MACE-MPA-0 (machine-learned potential) run on Sb2Al3P2As3 in R3m (remark: without LO-TO splitting) finished: highest zone-center phonon = 361 cm⁻¹